{"formula": "structurally rearranged OH-functionalized amorphous SiO2 that has adsorbed 4.1 HCl molecules per square nanometer", "case": "1.45 nm² slab cell", "xc": "HSE06//r²SCAN+rVV10", "remark": "a rebuilt layer, which a real surface needn't reach; one patch of a glass that a learned potential made", "vacuum level shift relative to the unmodified surface, referenced to the electrostatic potential deep in the slab [eV]": 0.54}
{"formula": "4H-SiC(0001), with one H on each top Si atom, after adsorbing 4.1 HCl per nm²", "case": "0.98 nm² slab cell", "xc": "r²SCAN+rVV10", "remark": "a rebuilt layer, which a real surface needn't reach; on the hexagonally stacked one of this polytype's two terraces; this method missed its lab check on level shifts", "vacuum level shift relative to the unmodified surface, referenced to the electrostatic potential deep in the slab [eV]": 0.47}
{"formula": "initially clean m-HfO2(001) with 2.8 HCl/nm² adsorbed (rearranged structure)", "case": "1.05 nm² slab cell", "xc": "r²SCAN+rVV10", "vacuum level shift relative to the unmodified surface, referenced to the electrostatic potential deep in the slab [eV]": 0.09}
{"formula": "hydroxylated rutile SnO2(110), with 4.7 terminal OH and 4.7 bridging OH per nm², after replacing 2.3 OH per nm² by F", "case": "1.29 nm² slab cell", "xc": "r²SCAN+rVV10", "remark": "sensitive to the slab's thickness", "vacuum level shift relative to the unmodified surface, referenced to the electrostatic potential deep in the slab [eV]": 0.54}
{"formula": "AlN(10-10), with one NH2 on each top Al and one H on each top N, after adsorbing 8.6 HF per nm²", "case": "0.93 nm² slab cell", "xc": "rev-vdW-DF2//r²SCAN+rVV10", "remark": "a rebuilt layer, which a real surface needn't reach", "vacuum level shift relative to the unmodified surface, referenced to the electrostatic potential deep in the slab [eV]": -0.20}
{"formula": "InP(110) slab with 6.1 HBr per nm² adsorbed on its originally bare surface", "case": "1.47 nm² slab cell", "xc": "HSE06//r²SCAN+rVV10", "remark": "a rebuilt layer, which a real surface needn't reach; r2SCAN+rVV10 missed its lab check on level shifts", "vacuum level shift relative to the unmodified surface, referenced to the electrostatic potential deep in the slab [eV]": 1.62}
{"formula": "H-covered amorphous InGaZnO4 (3.4 H/nm², initially bare)", "case": "1.16 nm² slab cell", "xc": "r²SCAN+rVV10", "remark": "a rebuilt layer, which a real surface needn't reach; one patch of a glass that a learned potential made", "vacuum level shift relative to the unmodified surface, referenced to the electrostatic potential deep in the slab [eV]": -0.79}
{"formula": "hydroxylated (111) surface of bixbyite In2O3 with 3.4 bridging OH groups per nm², following adsorption of 1.1 HCl per nm²", "case": "1.78 nm² slab cell", "xc": "RPBE//r²SCAN+rVV10", "remark": "a rebuilt layer, which a real surface needn't reach", "vacuum level shift relative to the unmodified surface, referenced to the electrostatic potential deep in the slab [eV]": 0.68}
{"formula": "silicon (100) surface, initially bare with p(2×2) buckled dimers, with 6.8 × 10¹⁴ Br atoms/cm² adsorbed", "case": "1.18 nm² slab cell", "xc": "rev-vdW-DF2//r²SCAN+rVV10", "remark": "r2SCAN+rVV10 missed its lab check on level shifts", "vacuum level shift relative to the unmodified surface, referenced to the electrostatic potential deep in the slab [eV]": 0.44}
{"formula": "hydroxylated m-ZrO2(-111) [4.5 bridging OH nm⁻², 1.5 OH nm⁻² → Br]", "case": "1.33 nm² slab cell", "xc": "rev-vdW-DF2//r²SCAN+rVV10", "vacuum level shift relative to the unmodified surface, referenced to the electrostatic potential deep in the slab [eV]": 0.68}
{"formula": "structure obtained from a monolayer of MoS2 by exchanging 2.9 S/nm² for 2 O apiece", "case": "1.40 nm² slab cell", "xc": "rev-vdW-DF2//r²SCAN+rVV10", "remark": "a rebuilt layer, which a real surface needn't reach; this coverage is unstable against its neighbours, or a lower structure was missed", "vacuum level shift relative to the unmodified surface, referenced to the electrostatic potential deep in the slab [eV]": 0.26}
{"formula": "hydroxylated wurtzite ZnO(0001) (5.6 bridging OH nm⁻²) after Br substitution of 3.7 OH nm⁻²", "case": "1.08 nm² slab cell", "xc": "rev-vdW-DF2//r²SCAN+rVV10", "remark": "the polar slab has an unscreened field", "vacuum level shift relative to the unmodified surface, referenced to the electrostatic potential deep in the slab [eV]": 2.18}
{"formula": "initially bare Si0.5Ge0.5(100), with buckled dimers (p(2×2)), after adsorbing 1.6 HCl per nm²", "case": "1.23 nm² slab cell", "xc": "rev-vdW-DF2//r²SCAN+rVV10", "remark": "one random arrangement of the alloy; r2SCAN+rVV10 missed its lab check on level shifts", "vacuum level shift relative to the unmodified surface, referenced to the electrostatic potential deep in the slab [eV]": 0.30}
{"formula": "hydroxylated anatase TiO2(001), with 4.7 terminal OH per nm², after adsorbing 0.8 HCl per nm²", "case": "1.28 nm² cell", "xc": "r²SCAN+rVV10", "remark": "a rebuilt layer, which a real surface needn't reach", "vacuum level shift relative to the unmodified surface, referenced to the electrostatic potential deep in the slab [eV]": -0.25}
{"formula": "initially bare β-Si3N4(10-10), after adsorbing 4.5 Cl per nm²", "case": "1.32 nm² cell", "xc": "r²SCAN+rVV10", "remark": "a rebuilt layer, which a real surface needn't reach", "vacuum level shift relative to the unmodified surface, referenced to the electrostatic potential deep in the slab [eV]": 0.20}
{"formula": "MgO(111) pre-hydroxylated to 13.1 bridging OH/nm², with 1.1 OH/nm² subsequently displaced by Cl", "case": "0.92 nm² slab cell", "xc": "RPBE//r²SCAN+rVV10", "vacuum level shift relative to the unmodified surface, referenced to the electrostatic potential deep in the slab [eV]": 0.90}